With r²SCAN+D3(BJ), we obtain for triclinic CaMg2Al2Se6 [P1] a mean electronic dielectric constant ε∞ of 4.522 and a mean long-wavelength refractive index of 2.126. With GGA-PBEsol, we obtain for monoclinic Sr2LaTaO6 [C2/m] a mean electronic dielectric constant ε∞ of 4.493 and a mean long-wavelength refractive index of 2.120. With GGA-PBEsol, we obtain for Ga4Al2P3As3 [P-4m2] (remark: doubtful) a mean electronic dielectric constant ε∞ of 10.85 and a mean long-wavelength refractive index of 3.294. With HLE16, we obtain for Cd4Al3GaAs4O4 [P1] (remark: doubtful) a mean electronic dielectric constant ε∞ of 6.657 and a mean long-wavelength refractive index of 2.580. With r²SCAN, we obtain for KTlS3 [Cmc21] (+3.38% shear strain between [001] and [010]) (remark: doubtful) a mean electronic dielectric constant ε∞ of 5.897 and a mean long-wavelength refractive index of 2.428. Calculations on RbCdIrBr5Cl [P1] with GGA-PBEsol yield a mean electronic dielectric constant ε∞ of 3.663 and a mean long-wavelength refractive index of 1.914. With GGA-PBEsol, we obtain for Ag2InAlSeS3 [P1] (remark: doubtful) a mean electronic dielectric constant ε∞ of 7.473 and a mean long-wavelength refractive index of 2.734. Calculations on cubic CdSiF6 [Fm-3m] (pressure: 16 GPa) with AK13 yield a mean electronic dielectric constant ε∞ of 1.824, a mean long-wavelength refractive index of 1.350 and a birefringence (ne − no) of 0.000.